Computed values

rev-vdW-DF2 gives the reaction AlCl3* → AlCl2* + Cl* on Al-terminated Al3Ta(110) precovered with 8.6 CH3 per nm² (1.4 nm² cell) (remark: this method missed its lab check on clean surfaces' barriers; the layer has a lower arrangement that the search missed; any barrier to entering the layer is left out; no saddle was found on the path) a maximum energy along the proposed reaction path, relative to the gas-phase reactant of 0.93 eV.

RPBE//rev-vdW-DF2 predicts that the bond scission of adsorbed SiH2F2 that gives SiHF2* and H* on rhodium (211) (remark: it probably has a faster way to split; no saddle, as the path falls straight to the products; a reactant or product has no intact minimum; further bonds break past the saddle) has a maximum energy along the proposed reaction path, relative to the gas-phase reactant of -1.21 eV.

rev-vdW-DF2 gives WF6* → WF5* + F* on Si-terminated tetragonal WSi2(112) with 14.5 F/nm² preadsorbed (lateral cell area: 1.24 nm²) (remark: this method missed its lab check on clean surfaces' barriers; the barrier may be too high, as the path starts above the reactants' lowest state; the surface itself rearranges; counts from the reactant's rearranged layer; the top may be too high, as its layer is in a higher form than the reactant's; may include a further rebuilding of the surface; no saddle, and the path may rise further) a maximum energy along the proposed reaction path, relative to the gas-phase reactant of 0.95 eV.

r2SCAN+rVV10//rev-vdW-DF2 gives SiHCl3* → SiHCl2* + Cl* on Mo-precovered, Si-terminated tetragonal MoSi2(112) (19.4 Mo/nm²) (lateral cell area: 1.24 nm²) (remark: the same calculation in rev-vdW-DF2 missed its lab check on clean surfaces' barriers; no saddle was found on the path; further bonds break past the saddle) a maximum energy along the proposed reaction path, relative to the gas-phase reactant of -1.06 eV.